DFT results

| formula | symmetry | system | functional | remark | highest phonon wavenumber at q = 0 (without LO–TO splitting) [1/cm] |
|---|---|---|---|---|---|
| Y₆AlGaN₂ | Fm3̄m | +2.25% shear, axes [110] and [001] | GGA-PBEsol | without LO-TO splitting | 445 |